Calculated properties

- Sc2Pb3Ge [Pm]: PBEsol mean density of states in a window of roughly ±0.4 eV centred on EF 0.593 states/eV per atom, isotropic shear modulus μ (Hill approximation) 32.14 GPa, VRH Young's modulus 83.09 GPa, energy of mixing ΔE_mix (reference states: ScGe₂ and ScPb₂, both in space group Cmcm) 63.83 meV atom⁻¹, VRH Poisson's ratio 0.293, longitudinal acoustic velocity (polycrystalline average) 3.434 km/s
- Sn₂Au₃(100) surface [Fdd2, no. 43], 8.6 Å thick layer: r2SCAN computed E_gap 0.00 eV